Simulation summary

Formula	Symmetry	Method	Isochoric specific heat at 298 K [J/(g K)]
Ho(SeO₃)Cl	Pnma	r²SCAN	0.368
PdSeO₄ (palladium selenate)	C2/c	r²SCAN	0.437
MgHgSe2	R3m	r2SCAN+rVV10	0.247
PbNiF₆	R3̄	r2SCAN+U	0.448
Gd₇LuO₁₂	I2₁2₁2₁	r²SCAN	0.282
ZnCoSnO₄	Imma	r2SCAN+U	0.443
TlSb₃F₁₈	P3̄	r2SCAN+rVV10	0.487
PbRe2O8	P31m	r²SCAN	0.289
Tm₂CuB₄O₁₀	P2₁/c	r²SCAN	0.411
Cs₂IrOCl₅	Cmcm	r2SCAN+rVV10	0.317
Y2ZnTiO6	R3	r²SCAN	0.507
La4Ge3S12	R3c	r²SCAN	0.372
FeUO4	Pca21	r2SCAN+U	0.341
CdBeS₂	I4̄2d	r²SCAN	0.450
LaZrSbO6	P312	r²SCAN	0.386
NaY(PO₄)F	C2/m	r²SCAN	0.641
MgZn₂F₆	P4₂/mnm	r²SCAN	0.705
BaAgScSe3	P21/m	r2SCAN+rVV10	0.274
Ca3P4	Fdd2	r²SCAN	0.648
CaMn2O4	Pbcm	r2SCAN+U	0.629
YAg(CO₃)₂	C2/c	r²SCAN	0.509
CuAlTeSe	Cc	r²SCAN	0.312
NiFeSe₄	P2₁/c	r²SCAN	0.323
MgCoSnO₄	Imma	r2SCAN+U	0.501
CuAlHfS₄	Imma	r²SCAN	0.393
K-jarosite (KFe₃(SO₄)₂(OH)₆)	-	r2SCAN+U	0.778
BaYCo₂O₅	P1	r2SCAN+U	0.440
Cs₂PtTeO₆	P3̄m1	r²SCAN	0.284
YOCl (yttrium oxychloride)	R3̄m	r2SCAN+rVV10	0.455
zircon thorium germanate	-	r²SCAN	0.310
monoclinic vanadium sesquioxide	-	r2SCAN+U	0.617
SrCa₂SnSe₄	P2/m	r2SCAN+rVV10	0.320